According to HSEsol, YCu₃O₆ [No. 88] has a calculated electronic band gap of 2.1 eV. According to HSE06, AgGaP₂S₆ [No. 4] has a calculated electronic band gap of 2.0 eV. At the r2SCAN level, Sc4Ta2C5 [P2/m] shows a calculated electronic band gap of 0.0 eV. According to HSE06, SrCaTeSe [No. 129] has a calculated electronic band gap of 2.4 eV. At the HSE06+D3 level, Ca₂In(OH)S₃ [No. 166] shows a calculated electronic band gap of 3.0 eV. According to r2SCAN, Li₄Cd₂P₂Se [No. 164] has a calculated electronic band gap of 1.7 eV. At the HSE06 level, Bi2CoIrSe2 [P21] shows a calculated electronic band gap of 0.9 eV. According to HSE06, Ag₂InGaO₄ [No. 164] has a calculated electronic band gap of 1.8 eV. According to HSE06, KNaAg₄V₂O₈ [No. 2] has a calculated electronic band gap of 2.7 eV. According to HSE06, CuGa₅Se₄ [No. 82] has a calculated electronic band gap of 1.2 eV. According to r2SCANh, Ca₂Be₁₉N₁₄ [No. 1] has a calculated electronic band gap of 3.6 eV. At the HSE06 level, 2H-YCuO2 [P63/mmc] shows a calculated electronic band gap of 4.0 eV. In experiments on YCuO2 (phase not stated), the optical gap is 3.5 eV.